Calculated properties

EAM (force field) gives TiAlCu₆ (Pmm2, orthorhombic) (remark: doubtful: it relaxed to a cell whose proportions differ from the given one's by over 8%) an E_mix (ref. TiCu₃ and AlCu₃, both Pmmn) of -2.036 meV/atom.